PBEsol run on Ga6N2P2BiSb (P1) finished: mean distance from Bi to its 4 nearest neighbours = 2.688 Å
r2SCAN run on MgCdSe2 (P-4m2), -0.75% (100) biaxial strain (remark: without LO-TO splitting) finished: highest zone-center phonon frequency = 315 cm⁻¹
r2SCAN run on HgSnZn2Te4 (C2/m) finished: density = 7.484 g/cm³, mean distance to the nearest neighbour = 2.876 Å, lattice constant a = 14.14 Å, lattice constant b = 4.210 Å, lattice constant c = 7.271 Å, β of the conventional cell = 100.0 °
r2SCAN run on Mg2CdHgS2Se2 (Pmm2), +3% (010) biaxial strain finished: static dielectric constant = 10.8
PET-MAD-S 1.6+D3(BJ) (machine-learned potential) run on MgSc2Te4 (R-3m) finished: bulk modulus = 32 GPa
r2SCAN run on BaZnGe (P63/mmc) finished: calculated band gap = 0.00 eV
r2SCAN run on Hf2AlC MAX phase (P63/mmc) finished: lowest optical phonon at the zone centre (negative if imaginary) = 54.37 cm⁻¹
WC run on Sc6Si2TeSe3 (C2) (remark: doubtful: it includes the strain energy of another functional's geometry) finished: energy of mixing from Sc3SiSe2 and Sc3SiTe2 in the Immm structure = 12.34 meV/atom
PET-OMAD-S (machine-learned potential) run on ScPt2Sn (I4/mmm) finished: shear modulus (Hill average) = 21.81 GPa, Young's modulus (Hill average) = 62.37 GPa, elastic constant C11 = 212.6 GPa, elastic constant C12 = 84.19 GPa, elastic constant C13 = 146.4 GPa, elastic constant C33 = 152.0 GPa
LDA run on Cu2ScGaS4 (I-4) finished: mean electron effective mass = 0.74 electron masses
LDA run on PtCu2Zn3 (P4/mmm) finished: density of states within about 0.2 eV of the Fermi level = 0.283 states/eV per atom
PBEsol run on BaAgO2 (P4/mmm) finished: formation energy = -1.51 eV per atom
r²SCAN+D3(BJ) run on Hf2GeS4Se2 (Cm), -0.5% uniaxial strain along [010] finished: mean transverse strain = 0.123 %
DD-r²SCANH run on Mg2AgInTe4 (I-42m) finished: calculated band gap = 2.40 eV
WC run on MoW3 (Immm) finished: calculated band gap = 0.00 eV
r2SCAN run on NbHfCN (I-4m2) finished: formation energy = -1.27 eV per atom